Simulation summary

crystal & symmetry & system & theory & remark & result \\
\hline
(101) surface of α-cristobalite SiO$_2$ with an areal chlorine density of 4.9 nm⁻² & - & reaction BuSH → SBu* + H* (by S-H scission, opening one of the surface's Si-O bonds; BuSH = butanethiol), 10 Pa gas pressure, 1.63 nm² cell & transition-state theory on HSE06-D3(BJ)//r2SCAN+rVV10 & r2SCAN+rVV10 missed its lab check on sticking probabilities; a lower path may exist; with estimated vibrations & lg(k/s⁻¹) for the reaction starting from the adsorbed state, 250 °C -8.5 \\
reaction 5/2 AlH3(N(CH3)3)(g) + 1/2 [RuF5]2(g) → Ru(s) + 5/2 AlHF2(g) + 5/2 N(CH3)3(g) + 5/2 H2(g) & - & - & ωB97M-V with measured sublimation enthalpies & this method missed its lab check & ΔH$_{rxn}$(298 K) -10.22 eV \\
amorphous SiCN:H dielectric whose H atomic fraction is 39% (represented by Si$_{36}$N$_{22}$C$_{28}$H$_{54}$) & - & one CO molecule, guest stationary in the most stable position of one cell, its centre 2.4 Å from the nearest atom of the empty glass, nearest guest–host pair C–H at 2.45 Å & r2SCAN+rVV10 & the glass is a bond-switching model; for the intact gas, which may also react with the glass & q$_{Bader}$(molecule) -0.04 e; bond length of the molecule 1.138 angstrom; maximum atomic displacement of the glass 0.35 angstrom; deformation energy of the glass 0.03 eV \\
a-SiBCN (8 at.% H, Si$_{28}$B$_{24}$N$_{54}$C$_8$H$_{10}$ supercell) & - & reaction Si-N + H2O → Si-OH + H-N of one molecule with one Si-N bond, at one 1.84 Å bond picked for a low transition state, with the attacked Si bonded to 4 N, and the leaving N to 3 Si at angles of 108° and 129° to the bond, before the molecule comes & r2SCAN+rVV10 & the glass is a bond-switching model & net charge on the attacked Si by Bader partitioning 3.05 e; Bader effective charge of the departing N atom -2.28 e \\
gaseous AlH2Me⁻ & - & doublet, anion of: dihydrido(methyl)aluminium & ωB97X-D3(BJ) & - & Hirshfeld charge q(Al) -0.14 e; Hirshfeld charge on each terminal H atom bonded to the central Al -0.25 e; methyl ligand Hirshfeld charge q(Me) -0.37 e; Al Hirshfeld spin population 0.83; Hirshfeld spin density on each terminal H of the central Al atom 0.04; Hirshfeld spin population on the methyl ligand 0.09 \\
N-Si2 dangling bond near the polar Al$_{0.25}$Ga$_{0.75}$N/Si$_3$N$_4$ interfaces & - & 1.8 Å into the amorphous Si3N4 from interface 2, the N face, (000-1), of Al0.25Ga0.75N against Si3N4, total charge 0, reaction: among the atoms of N• + H2, a step that breaks N-H and N-H and forms N-Si, N-H and Si-H & RPBE & one path at one site in one model; a more direct path may be much lower; the products have a lower arrangement; not checked against measurements & back-reaction barrier, E$_b$,rev 0.31 eV \\
CsRu2As2 & I4/mmm & r2SCAN structure & r2SCAN + SOC & - & mean Fermi velocity v$_F$ 3.82 ×10⁵ m/s \\
zinc blende AlN with In on 25% of the cation sites & - & stress-free, one quasi-random Al36In12N48 cell & LDA & not checked against measurements & energy relative to the wurtzite-type (B4) structure -19.4 meV per formula unit \\